compound; space group; case; method; remark; atomic volume [A^3/atom]
Ge2Ga2Te5; P-3m1; -1.2% biaxial strain in the (0001) plane; r2SCAN+rVV10; -; 26.5
TaZn2; Fd-3m; under uniaxial strain of -0.5% in the [111] direction; PBEsol; -; 14.3
ordered Si0.875Ge0.125; P-43m; -; GFN1-xTB (tight binding); -; 22.3
Ba2Hf2Se3Te3; P-6m2; -; PBE; doubtful; 32.3